{"formula": "hydroxylated monoclinic HfO2(-111), with 2.3 terminal OH and 2.3 bridging OH per nm²", "case": "surface O atom (bonded to Hf, and to N of the adsorbate; 0.8 Å above the adsorbate-free surface's top heavy atom) beside reacted NF3 (split into FN (on O) and 2 × F (on Hf)), coverage 0.76 per nm²", "xc": "r²SCAN+rVV10", "remark": "other products may be lower", "d(O–Hf) [angstrom]": 2.56, "O–N(ads) bond length [angstrom]": 1.15}
{"formula": "single Cu adatom on a coherently strained Nb bilayer on a substrate of Ta(110)", "xc": "r²SCAN+rVV10", "remark": "the added element's arrangement is assumed", "nearest-neighbour distance to Nb at the saddle point for the most facile hop [angstrom]": 2.53, "height above the topmost atom of the clean surface at the saddle point of the lowest-barrier hop [angstrom]": 1.97, "Bader charge at the transition state of the lowest-barrier hop [e]": -0.45, "adatom spin moment magnitude (Hirshfeld) at the lowest-barrier hopping saddle point [μB]": 0.00}